DFT results

InB3N2As2 (space group R3m), on the lattice of GaB3N2As2 / PBEsol / average nearest-neighbor distance ⟨d_NN⟩ 1.830 angstrom / mean In-site bond distance (CN = 4) 2.057 angstrom
NbMn2 (space group P63/mmc), -1.5% uniaxial strain along [11-20], other dimensions held / PBE / average nearest-neighbor distance ⟨d_NN⟩ 2.488 angstrom / minimum first-shell coordination distance d_min of Mn 2.299 angstrom / longest Mn bond length in the first coordination shell 2.459 angstrom